AuSbSn2 in P-3m1 | PET-OMat-S (machine-learned potential) | average volume per atom 27.6 A^3/atom